First-principles data

r2SCAN molecular dynamics gives the recoil ejection of O from the surface of amorphous HfO₂, OH-terminated at 6.7 per nm² (single trajectory, O bonded to 3 Hf atoms of the slab and 3.17 Å lower than the highest atom, given 12.65 eV of kinetic energy along the outward normal, 1.19 nm² supercell, T = 0 K) (remark: a learned potential made the glass) a magnetic moment within the O's atomic spheres (at 4.44 fs) of 0.00 μB, a magnetic moment within the O's atomic spheres (at 9.31 fs) of 0.00 μB, a magnetic moment within the O's atomic spheres (at 14.03 fs) of 0.00 μB, a magnetic moment within the O's atomic spheres (at 20.72 fs) of 0.68 μB, a magnetic moment within the O's atomic spheres (at 28.37 fs) of 0.74 μB and a magnetic moment within the O's atomic spheres (at 35.28 fs) of 1.01 μB.
r2SCAN molecular dynamics gives the recoil ejection of O from the surface of bare bixbyite Y2O3(111) (single trajectory, O bonded to 4 Y atoms of the slab and 1.36 Å lower than the highest atom, given 11.09 eV of kinetic energy along the outward normal, 1.94 nm² supercell, T = 0 K) a magnetic moment within the O's atomic spheres (at 4.7 fs) of 0.00 μB, a magnetic moment within the O's atomic spheres (at 9.56 fs) of 0.00 μB, a magnetic moment within the O's atomic spheres (at 13.92 fs) of 0.00 μB, a magnetic moment within the O's atomic spheres (at 19.81 fs) of 0.38 μB, a magnetic moment within the O's atomic spheres (at 26.75 fs) of 0.67 μB and a magnetic moment within the O's atomic spheres (at 33.46 fs) of 0.75 μB.
r2SCAN molecular dynamics predicts that the recoil ejection of O from the surface of unpassivated a-InGaZnO₄ (single MD trajectory, 8.014 eV outward normal recoil of O (1 O-Zn, 2 O-Ga surface bonds, depth 0.90 Å below the top atom), cell area 1.16 nm², 0 K) (remark: a learned potential made the glass) has a magnetic moment within the O's atomic spheres (at 5.57 fs) of 0.00 μB, a magnetic moment within the O's atomic spheres (at 11.88 fs) of 0.00 μB, a magnetic moment within the O's atomic spheres (at 18.79 fs) of 0.00 μB, a magnetic moment within the O's atomic spheres (at 31.23 fs) of 1.28 μB, a magnetic moment within the O's atomic spheres (at 47.81 fs) of 1.44 μB and a magnetic moment within the O's atomic spheres (at 68.81 fs) of 1.53 μB.